Calculated properties

Formula & Space group & Case & Theory & ⁶⁷Zn quadrupolar coupling constant CQ [MHz] & net unpaired spin inside the atomic Voronoi polyhedron [electrons] \\
\hline
wurtzite ZnO & P63mc & C on O's site, charge 0, spin 1, about C1 symmetry, nucleus: Zn with 3 O at 1.95 to 1.99 Å and 1 C at 2.04 Å, 2.04 Å from the atom with the most spin & r²SCAN on HSE06 geometries & 8.29 & 0.106 \\
IGZO (InGaZnO4) & P2/m & substitutional aluminum on the gallium site adjacent to fluorine in an interstitial position, Ga and Zn ordered in rows, charge +2, spin 3/2, about C1 symmetry, nucleus: Zn with 4 O at 1.94 to 2.00 Å, 4.23 Å from the atom with the most spin & PBEsol on HSE06 geometries & -5.50 & 0.021 \\